Computed values

Compound  Space group  Case  Functional  Remark  Result
NW  Pm-3m  In replacing W  PBEsol on r2SCAN geometries  not checked against measurements  solution energy of In relative to bulk In and bulk W 3.98 eV
monoclinic O2Zr  P21/c  Hg replacing Zr, charge -1, spin 1/2, about C1 symmetry, nucleus: O with 3 Zr at 2.05 to 2.16 Å, 2.68 Å from the atom with the most spin  PBEsol on HSE06 geometries  this charge is never the stable one  Fermi contact hyperfine coupling a_iso of ¹⁷O -2.35 MHz; ¹⁷O dipolar hyperfine coupling T (A∥ = a_iso + 2T) -4.76 MHz; nuclear quadrupole coupling constant of ¹⁷O -0.35 MHz; spin density integrated over the atom's Voronoi cell 0.030 electrons
β-Ga2O3  C2/m  N on O's site next to a vacancy of O, on the O site with 3 Ga neighbours at a mean 1.91 Å and the O site with 4 Ga neighbours at a mean 2.01 Å, net spin 1 μB at charge 0 and 0 μB at charge -1, in a metastable form at charge -1  DD-r2SCAN  one charge is never the lowest (negative U); such barriers missed their lab check, and real ones can be far lower  classical thermal barrier for electron capture from the 1D configuration-coordinate model, starting charge state 0 0.01 eV; Marcus electron-capture barrier, q = 0 0.00 eV
O4SiZr  I41/amd  P replacing Si, charge 0, spin 1/2, about Cs symmetry, nucleus: O with 1 Si at 1.63 Å and 2 Zr at 2.09 to 2.33 Å, 2.33 Å from the atom with the most spin  HSE  this charge is never the stable one  principal component of A(¹⁷O) with the smallest absolute value 0.09 MHz; oxygen-17 hyperfine interaction tensor eigenvalue with the middle absolute value 1.98 MHz; ¹⁷O A-tensor eigenvalue of largest magnitude 2.09 MHz; core correction A_1c to the ¹⁷O Fermi-contact hyperfine coupling 0.01 MHz
Si3H8 adsorbed on the O-precovered (12.9 nm⁻²), Si-terminated (112) surface of tetragonal WSi2  -  slab cell with a surface area of 1.24 nm²  r2SCAN+rVV10//rev-vdW-DF2  the same calculation in rev-vdW-DF2 missed its lab check on clean surfaces; the surface itself rearranges; it may split as it lands; may include a further rebuilding of the surface  binding energy to the surface (negative if bound) -0.78 eV; ΔΔE_ads vs. clean surface (positive = weaker binding) -0.25 eV
otherwise clean Si0.25Ge0.75(001)-2×1  -  band of the Si-Cl stretch of Cl bonded to Si (one mode per cell) at the reacting site before the step Cl* + H* → HCl(g) (at neighbouring atoms of two dimers in one row (Si-Cl and Si-H)), 2.5 nm² per periodic cell  GGA-PBEsol  not checked against measurements  out-of-plane IR intensity per cell 24 km/mol
t-Hf0.5Zr0.5O2 (101) slab in vacuum (P42/nmc, 6 cation layers)  -  indexed on a 3.6 × 3.6 × 5.2 Å cell, Hf and Zr in alternate planes, 1×2 cell, bare, doped with 2 Y for Hf and 1 O vacancy per 90 Å² cell, dopants in the second cation layer at the face with the lower vacuum level before doping  PBEsol on r2SCAN+rVV10 geometries  not checked against measurements  ΔE_sol (host + bixbyite Y2O3 → doped host + monoclinic HfO2) -0.674 eV per Y; vacuum-level step of the doped film minus that of the undoped film (each as the originally higher-level face minus the other) 0.29 eV
HF-induced rupture of the Si-O linkage in the Si(CF3)(OH)2-OSiH3 cluster (a model of a low-k film or a silane monolayer) in aqueous solution  -  plus 3 explicit H2O, etchant conc. 1 M, proceeding associatively  B3LYP-D4/C-PCM  this method missed its lab check  Gibbs free energy rise ΔG (25 °C, between the two barrier-defining points of ωB97M-V) 37.1 kJ mol⁻¹